At the r²SCAN ΔSCF on r²SCAN+rVV10 geometries level, Ge(110), with one H on each top Ge atom (remark: a 3p hole stands in for the 3d one) shows an E_B(Ge 3d5/2) (interior site ~4 Å deep, E_vac = 0, calibrated to one experimental line) of 33.66 eV.

According to HSE06 ΔSCF on r²SCAN+rVV10 geometries, a surface Ge atom (bonded to H and 2 Ge, and to C of the adsorbate; 0.1 Å above the adsorbate-free surface's top heavy atom) beside reacted CF2 (inserted into a surface Ge-Si bond) on Si0.5Ge0.5(100)-2×1 with 1 ML of H (one on every dimer atom) (surface coverage 0.82 nm⁻²) (remark: one random arrangement of the alloy; a 3p hole stands in for the 3d one; other products may be lower) has an E_B(Ge 3d5/2) (adsorbate-free surface E_vac = 0, calibrated to one experimental line) of 34.12 eV and a Ge 3d5/2 relative binding energy (substrate line set to zero) of 0.43 eV.

According to PBEsol ΔSCF on r²SCAN+rVV10 geometries, a Ge atom (in F3Ge; bonded to 3 F, and to Cu of the surface) of reacted GeF4 (split into F3Ge (on Cu) and F (on Cu)) on clean Cu(111) surface (surface coverage 1.14 nm⁻²) (remark: its lab check passed, but had no case like this; a 3p hole stands in for the 3d one; other products may be lower) has a Ge 3d5/2 core-level binding energy (CLBE, Fermi-level reference, aligned to one measured peak) of 30.39 eV.

At the r²SCAN ΔSCF on r²SCAN+rVV10 geometries level, a Ge atom (bonded to 4 F) of gaseous germanium tetrafluoride (GeF4) (single molecule in vacuum) (remark: a 3p hole stands in for the 3d one) shows a Ge 3d5/2 BE (vs. E_vac, one-point calibration to experiment) of 41.07 eV, a Ge 3d5/2 binding energy shift relative to Ge bonded to 4 H in gas-phase GeH4 of 4.22 eV, an initial-state term of ΔE_B(Ge 3d5/2) relative to Ge attached to 4 H in GeH4 gas of 3.48 eV and an electronic relaxation part of the germanium 3d5/2 XPS shift, referenced to Ge attached to 4 H in GeH4 vapour of 0.74 eV.

At the RPBE ΔSCF on r²SCAN+rVV10 geometries level, a Ge atom (in GeH3; bonded to 3 H, and to 3 Mo of the surface) of reacted GeH4 (split into GeH3 (on Mo) and H (on Mo)) on Mo(110)-(2×1) with 0.5 ML of O in threefold hollow sites (surface coverage 0.89 nm⁻²) (remark: its lab check passed, but had no case like this; a 3p hole stands in for the 3d one; other products may be lower) shows a Ge 3d5/2 core-level binding energy (CLBE, Fermi-level reference, aligned to one measured peak) of 29.28 eV.

According to r²SCAN ΔSCF on r²SCAN+rVV10 geometries, a Ge atom (bonded to 2 H, and to O of the surface) of intact adsorbed GeH2 on α-cristobalite SiO2 (101) with silanol number α_OH = 4.9 nm⁻² (single silanols) (surface coverage 0.61 nm⁻²) (remark: its lab check passed, but had no case like this; a 3p hole stands in for the 3d one; at best metastable, as a reacted form is lower) has an E_B(Ge 3d5/2) (adsorbate-free surface E_vac = 0, calibrated to one experimental line) of 35.75 eV.

According to RPBE ΔSCF on r²SCAN+rVV10 geometries, a Ge atom (bonded to 4 O) of gaseous tetramethoxygermane (Ge(OMe)4) (isolated molecule) (remark: a 3p hole stands in for the 3d one) has a Ge 3d5/2 BE (vs. E_vac, one-point calibration to experiment) of 37.27 eV and a Ge 3d5/2 binding energy shift relative to Ge bonded to 4 H in gas-phase GeH4 of 0.42 eV.

According to PBEsol ΔSCF on r²SCAN+rVV10 geometries, a Ge atom (in GeH2; bonded to 2 H, and to 2 Ir of the surface) of reacted GeH4 (split into GeH2 (on Ir) and 2 × H (on Ir)) on Ir(111)-(2×2) with 0.25 ML of O in fcc sites (surface coverage 0.98 nm⁻²) (remark: its lab check passed, but had no case like this; a 3p hole stands in for the 3d one; other products may be lower) has a Ge 3d5/2 core-level binding energy (CLBE, Fermi-level reference, aligned to one measured peak) of 29.12 eV.

According to RPBE ΔSCF on r²SCAN+rVV10 geometries, a Ge atom (bonded to 3 H and Ge; one of 2 alike) of gaseous digermane (Ge2H6) (single molecule in vacuum) (remark: a 3p hole stands in for the 3d one) has a Ge 3d5/2 BE (vs. E_vac, one-point calibration to experiment) of 36.36 eV and a Ge 3d5/2 binding energy shift relative to Ge bonded to 4 H in gas-phase GeH4 of -0.49 eV.

According to r²SCAN ΔSCF on r²SCAN+rVV10 geometries, a Ge atom (in GeH; bonded to H, and to 3 Ru of the surface) of reacted GeH4 (split into GeH (on Ru) and 3 × H (on Ru)) on clean Ru(0001) surface (surface coverage 0.99 nm⁻²) (remark: its lab check passed, but had no case like this; a 3p hole stands in for the 3d one; other products may be lower) has a Ge 3d5/2 core-level binding energy (CLBE, Fermi-level reference, aligned to one measured peak) of 28.63 eV.

At the HSE06 ΔSCF on r²SCAN+rVV10 geometries level, a Ge atom (bonded to 2 H, and to O of the surface) of intact adsorbed GeH2 on hydroxylated α-Al2O3(0001), with 15.3 bridging OH per nm² (coverage 0.73 per nm²) (remark: its lab check passed, but had no case like this; a 3p hole stands in for the 3d one) shows an E_B(Ge 3d5/2) (adsorbate-free surface E_vac = 0, calibrated to one experimental line) of 34.08 eV.

At the r²SCAN ΔSCF on r²SCAN+rVV10 geometries level, a Ge atom (in GeH3; bonded to 3 H, and to Si and Ti of the surface) of reacted GeH4 (split into GeH3 (on Si and Ti) and H (on Si and Ti)) on bare C54-phase TiSi2(001) (surface coverage 0.64 nm⁻²) (remark: its lab check passed, but had no case like this; the thin slab distorts; the surface is metastable, as it has a lower form; a 3p hole stands in for the 3d one; other products may be lower) shows a Ge 3d5/2 core-level binding energy (CLBE, Fermi-level reference, aligned to one measured peak) of 29.77 eV.

At the RPBE ΔSCF on r²SCAN+rVV10 geometries level, a Ge atom (in Cl2Ge; bonded to 2 Cl, and to Ni of the surface) of reacted GeCl4 (split into Cl3Ge (on Ni and Si) and Cl (on Si)) on clean NiSi(010) (Pnma setting, b the shortest axis) (surface coverage 0.89 nm⁻²) (remark: its lab check passed, but had no case like this; the thin slab distorts; the surface is metastable, as it has a lower form; a 3p hole stands in for the 3d one; other products may be lower) shows a Ge 3d5/2 core-level binding energy (CLBE, Fermi-level reference, aligned to one measured peak) of 30.47 eV.